Computed values

## O₆PbRu₂Sr (Amm2, orthorhombic), biaxially strained by +1.6% in the (001) plane
GGA-PBE results
density of states within about 0.2 eV of the Fermi level: 0.532 states/eV per atom

## Co₆MoTa (P4/mmm, tetragonal), biaxially strained by +4.5% in the (001) plane
DFT-LDA results
density of states within about 0.2 eV of the Fermi level: 1.061 states/eV per atom
spin polarisation near the Fermi level: -19.86 %
largest spin moment on one atom: 0.524 μB